Pt5SSe8Te [P3m1] by rev-vdW-DF2 (remark: doubtful) → electronic DOS in a window of about ±0.4 eV centered on the Fermi energy 0.326 states/eV per atom